Computed values

crystal, space group, system, method, remark, result
Ta4Pd, No. 69, -, OFR2, -, electronic density of states near the Fermi level (within about 0.2 eV) 1.024 states/eV per atom
(1 0 0) AuAg2In surface, No. 119, 8.3 Å film, rVV10, -, calculated band gap 0.0 eV
Hf3Ta2S3Se7, No. 156, "point defect Sb_Se (site 4 of 7), 1 in 21", rVV10, -, substitution energy E_sub 2.4 eV
(0 0 1) Mg5Pd6Sn surface, No. 10, 19.9 Å film, SevenNet-0 (machine-learned potential), doubtful, E_surf 1.1 J/m²